Calculated properties

* gaseous (CH2SiCl2)2, name: 1,1,3,3-tetrachloro-1,3-disilacyclobutane: G0W0@ωB97X-D3(BJ)//ωB97X-D3(BJ) (remark: not checked against measurements) IE of occupied level 16, numbered from the top with degenerate levels merged 22.1 eV, IE of occupied level 17, numbered from the top with degenerate levels merged 23.5 eV, IE of occupied level 18, numbered from the top with degenerate levels merged 25.4 eV, IE of occupied level 19, numbered from the top with degenerate levels merged 26.1 eV
* gaseous PhCOOH, name: benzoic acid: G0W0@ωB97X-D3(BJ)//ωB97X-D3(BJ) (remark: not checked against measurements) IE of occupied level 16, numbered from the top with degenerate levels merged 20.1 eV, IE of occupied level 17, numbered from the top with degenerate levels merged 21.6 eV, IE of occupied level 18, numbered from the top with degenerate levels merged 24.2 eV, IE of occupied level 19, numbered from the top with degenerate levels merged 26.9 eV, IE of occupied level 20, numbered from the top with degenerate levels merged 31.5 eV, IE of occupied level 21, numbered from the top with degenerate levels merged 34.2 eV